Simulation summary

According to DFT-HSE06, the CuPdHfSi₂ (100) surface [No. 119] (3.8 Å film) (remark: doubtful: it includes the strain energy of another functional's geometry) has a surface energy of 1.91 J m-2.

At the BEEF-vdW level, the Cd₂RaP₂ (11-20) surface [No. 164] (4.4 Å film) (remark: doubtful: it includes the strain energy of another functional's geometry) shows a surface energy of 0.55 J m-2.

At the sX-LDA level, the ZnCd₂SeTe₂ (100) surface [No. 36] (19.8 Å film) (remark: doubtful: it includes the strain energy of another functional's geometry) shows a surface energy of 0.34 J m-2.

At the DFT-r2SCAN level, the W₆Ta₅Ti (001) surface [No. 71] (13.6 Å film) shows a surface energy of 3.03 J m-2.

According to DFT-HSE06, the (010) surface of Co4PdNi [Amm2] (7.6 Å film) (remark: doubtful: it includes the strain energy of another functional's geometry) has a surface energy of 1.22 J m-2.

According to DFT-PBEsol, the Ir₃Ru (110) surface [No. 123] (9.5 Å film) has a surface energy of 3.38 J m-2.

According to SevenNet-0 (machine-learned potential), the In₄AuRh (101) surface [No. 123] (7.4 Å film) has a surface energy of 0.50 J m-2.

At the rMS-RPBEl level, the AuV₄SiC₂ (11-20) surface [No. 187] (4.4 Å film) (remark: doubtful: it includes the strain energy of another functional's geometry) shows a surface energy of 2.46 J m-2.

At the DFT-r2SCAN level, the CoTi₆Se₂ (10-10) surface [No. 189] (5.9 Å film) shows a surface energy of 1.45 J m-2.

According to WC, the CuTa (101) surface [No. 129] (10.4 Å film) (remark: doubtful: it includes the strain energy of another functional's geometry) has a surface energy of 2.50 J m-2.

At the DFT-PBEsol level, the Al₃Ga₂As₃Sb₂ (100) surface [No. 119] (4.2 Å film) shows a surface energy of 0.55 J m-2.

According to MACE-MPA-0 (machine-learned potential), the WTa₃C₃ (11-20) surface [No. 160] (6.1 Å film) has a surface energy of 2.77 J m-2.

At the DFT-r2SCAN level, the Ti₅C₄O (001) surface [No. 71] (22.8 Å film) shows a surface energy of 3.56 J m-2.

According to r2SCAN+SOC, the CuAgCa₄N₂ (110) surface [No. 38] (7.1 Å film) (remark: doubtful: it includes the strain energy of another functional's geometry) has a surface energy of 1.17 J m-2.

According to r2SCAN+D4+SOC, the (010) surface of InGa2P2Sb [Cm] (6.2 Å film) (remark: doubtful: it includes the strain energy of another functional's geometry) has a surface energy of 0.81 J m-2.

At the DFT (LDA) level, the Al₄PdSi (110) surface [No. 141] (10.5 Å film) (remark: doubtful: it includes the strain energy of another functional's geometry) shows a surface energy of 1.23 J m-2.

At the PET-OMAD-S (machine-learned potential) level, the Zn₂AgPd₈ (100) surface [No. 12] (6.5 Å film) shows a surface energy of 1.77 J m-2.

According to mBEEF, the (11-20) surface of Cd4ZnSSe4 [R3m] (8.4 Å film) (remark: doubtful: it includes the strain energy of another functional's geometry) has a surface energy of 0.29 J m-2.

At the SevenNet-0 (machine-learned potential) level, the (010) surface of Ag2GeTe3 [Cc] (20.0 Å film) shows a surface energy of 0.20 J m-2.

According to DFT-r2SCAN, the GaInYN₃ (100) surface [No. 4] (10.6 Å film) has a surface energy of 1.64 J m-2.

At the DFT-PBEsol level, the BiCd₂Ag₃O₆ (010) surface [No. 12] (15.2 Å film) shows a surface energy of 0.55 J m-2.

According to TM, the (11-20) surface of Bi2AsS [R-3m] (4.0 Å film) (remark: doubtful: it includes the strain energy of another functional's geometry) has a surface energy of 0.34 J m-2.

According to DFT-PBEsol, the AgCaGe₂ (110) surface [No. 62] (9.2 Å film) has a surface energy of 0.91 J m-2.

At the DFT-PBEsol level, the Cu₆Ag (010) surface [No. 71] (8.7 Å film) shows a surface energy of 1.67 J m-2.